We ran r2SCAN meta-GGA on the neutral point defect V$_{\mathrm{Hg}}$ in Cs$_{2}$PdHgI$_{6}$ (I4/mmm) (pure-element reservoirs, 40-atom supercell) (remark: doubtful: it includes the strain energy of another functional's geometry) and found that its formation energy is 1.74 eV.
We ran PET-MAD-S 1.6 (machine-learned potential) on the neutral point defect Zr$_{\mathrm{i}}$ in hexagonal close-packed zirconium (pure-element reservoirs, 36-atom supercell) and found that its formation energy is 3.92 eV.
We ran DFT (PBEsol) on the neutral point defect W$_{\mathrm{S}}$ in a sheet of WS$_{2}$ (tungsten(IV) sulfide) (W-rich limit, 36-atom supercell) (remark: doubtful: it includes the strain energy of another functional's geometry) and found that its formation energy is 5.91 eV.
We ran DFT (PBEsol) on the neutral point defect V$_{\mathrm{O}}$ in Ba$_{2}$ZrSnO$_{6}$ (Fm$\bar{3}$m) (pure-element reservoirs, 40-atom supercell) (remark: doubtful: it includes the strain energy of another functional's geometry) and found that its formation energy is 4.73 eV.
When the neutral point defect Ag$_{\mathrm{W}}$ (site 2 of 2) in W$_{3}$Ag (P2/m) (Ag-rich limit, 24-atom supercell) is calculated with MACE-MPA-0 (machine-learned potential), the formation energy is 1.77 eV.
We ran DFT (PBEsol) on a neutral H interstitial in MgGa3 (P63/mmc) (24-atom cell, Mg-rich) (remark: doubtful) and found that its formation energy is 0.61 eV.
When a neutral P vacancy in In2PSb (P3m1) (36-atom cell, from the pure elements) is calculated with DFT-LDA (remark: doubtful: it includes the strain energy of another functional's geometry), the formation energy is 2.17 eV.
We ran r2SCAN meta-GGA on the neutral point defect V$_{\mathrm{Ca}}$ in cubic calcium titanium trioxide (Pm$\bar{3}$m) (pure-element reservoirs, 40-atom supercell) and found that its formation energy is 8.91 eV.
We ran DFT (PBEsol) on the neutral point defect Zn$_{\mathrm{Mg}}$ in ordered Mg$_{0.25}$Zn$_{0.75}$O (Pm$\bar{3}$m) (pure-element reservoirs, 32-atom supercell) and found that its formation energy is 2.96 eV.
We ran MACE-MPA-0 (machine-learned potential) on a neutral O vacancy (next to 4 In) in CuIn5O8 (F-43m) (28-atom cell, from the pure elements) and found that its formation energy is 3.90 eV.
We ran DFT (PBE) on a neutral Si vacancy (site 1 of 2) in GeSi2N4 (Cc) (28-atom cell, from the pure elements) (remark: doubtful: it includes the strain energy of another functional's geometry) and found that its formation energy is 9.52 eV.
We ran r2SCAN meta-GGA on the neutral point defect Sc$_{\mathrm{La}}$ in La$_{2}$ScAlO$_{6}$ (R$\bar{3}$) (pure-element reservoirs, 30-atom supercell) (remark: doubtful: it includes the strain energy of another functional's geometry) and found that its formation energy is 1.31 eV.
We ran SevenNet-0+D3(BJ) (machine-learned potential) on the neutral point defect Cl$_{\mathrm{i}}$ in Zn$_{2}$NCl (P3m1) (biaxial ε$_{∥}$ = +2%, (0001) plane in the ordered lattice's basis, cell size 36 atoms, μ$_{i}$ at pure-element values) and found that its formation energy is 0.51 eV.
When the neutral point defect V$_{\mathrm{C}}$ in a sheet of LaCI (pure-element reservoirs, 24-atom supercell) is calculated with PET-OMat-S (machine-learned potential), the formation energy is 1.27 eV.
When the neutral point defect V$_{\mathrm{In}}$ (site 2 of 2) in InAl$_{2}$N$_{3}$ (P3m1) (pure-element reservoirs, 36-atom supercell) is calculated with SevenNet-l3i5 (machine-learned potential), the formation energy is 4.88 eV.
When a neutral C interstitial in TiSiC2 (P63mc) (32-atom cell, from the pure elements) is calculated with DFT-LDA (remark: doubtful: it includes the strain energy of another functional's geometry), the formation energy is 1.25 eV.
When the neutral point defect V$_{\mathrm{La}}$ in rhombohedral lanthanum gallium oxide (R$\bar{3}$c) (pure-element reservoirs, 30-atom supercell) is calculated with DFT (PBEsol), the formation energy is 12.79 eV.
When the neutral point defect Y$_{\mathrm{i}}$ in YScN$_{2}$ (C2/m) (pure-element reservoirs, 32-atom supercell) is calculated with AM05 (remark: doubtful: it includes the strain energy of another functional's geometry), the formation energy is 5.01 eV.
When a neutral S vacancy (next to 3 Mo) in NbMoS2Se2 (P3m1) (24-atom cell, from the pure elements) is calculated with optB88-vdW (remark: doubtful: it includes the strain energy of another functional's geometry), the formation energy is 3.53 eV.
When the neutral point defect V$_{\mathrm{S}}$ in ordered HgS$_{0.5}$Se$_{0.5}$ (P3m1) (pure-element reservoirs, 36-atom supercell) is calculated with DFT (PBE), the formation energy is 1.03 eV.
We ran DFT (PBE) on the neutral point defect V$_{\mathrm{S}}$ (site 4 of 4) in NbMo$_{3}$S$_{8}$ (Pmm2) (pure-element reservoirs, 24-atom supercell) (remark: doubtful: it includes the strain energy of another functional's geometry) and found that its formation energy is 2.96 eV.
When the neutral point defect V$_{\mathrm{Mo}}$ in TaMoSe$_{4}$ (Cm) (pure-element reservoirs, 36-atom supercell) is calculated with r2SCAN+rVV10, the formation energy is 4.25 eV.
We ran DFT (PBE) on the neutral point defect V$_{\mathrm{In}}$ in alpha′-Ag$_{3}$In (Pm$\bar{3}$m) (Ag-rich limit, 32-atom supercell) (remark: doubtful) and found that its formation energy is 0.53 eV.
When the neutral point defect V$_{\mathrm{As}}$ (next to 2 Ga and 2 In) in GaIn$_{3}$PAs$_{3}$ (Amm2) (pure-element reservoirs, 32-atom supercell) is calculated with DFT (PBE), the formation energy is 2.65 eV.
We ran SevenNet-l3i5 (machine-learned potential) on the neutral point defect V$_{\mathrm{Al}}$ (site 1 of 2) in ordered In$_{0.6}$Al$_{0.4}$P (Cm) (pure-element reservoirs, 30-atom supercell) and found that its formation energy is 4.12 eV.
We ran DFT-LDA on the neutral point defect V$_{\mathrm{O}}$ (site 3 of 4) in Mg$_{4}$GeSiO$_{8}$ (P3m1) (pure-element reservoirs, 28-atom supercell) (remark: doubtful: it includes the strain energy of another functional's geometry) and found that its formation energy is 4.62 eV.
We ran DFT (PBE) on a neutral Si vacancy in TiSiO4 (F-43m) (24-atom cell, from the pure elements) and found that its formation energy is 16.23 eV.
We ran MS2 on a neutral Pb-on-Ti antisite (site 1 of 2) in CaPbTi2O6 (P4mm) (40-atom cell, from the pure elements) (remark: doubtful: it includes the strain energy of another functional's geometry) and found that its formation energy is 8.81 eV.
We ran r2SCAN+D3(BJ) on a neutral Te vacancy (site 3 of 3) in BiSb3Se3Te3 (Cm) (30-atom cell, from the pure elements) and found that its formation energy is 1.72 eV.
We ran DFT (PBEsol) on the neutral point defect V$_{\mathrm{Sc}}$ in YScInN$_{3}$ (I4mm) (pure-element reservoirs, 30-atom supercell) (remark: doubtful) and found that its formation energy is 8.95 eV.
We ran DFT-LDA on the neutral point defect H$_{\mathrm{i}}$ in alpha-trigermanium tetranitride (N-rich limit, 28-atom supercell) (remark: doubtful: it includes the strain energy of another functional's geometry) and found that its formation energy is 1.26 eV.
We ran DFT-LDA on the neutral point defect V$_{\mathrm{N}}$ (next to 2 Al and 4 Sc) in ordered Sc$_{0.5}$Al$_{0.5}$N (Cmmm) (+1.6% biaxial strain in the (110) plane (cubic {100}), 32-atom supercell, referenced to the pure elements) (remark: doubtful: it includes the strain energy of another functional's geometry) and found that its formation energy is 4.25 eV.